Calculated properties

We ran MACE-MPA-0 (machine-learned potential) on LaBi2Sn3O6Br3 (No. 8) and found that its bulk modulus K is 42 GPa.
We ran MACE-MPA-0 (machine-learned potential) on ordered Zn0.25Cd0.5Hg0.25Te (No. 111) and found that its bulk modulus K is 37 GPa.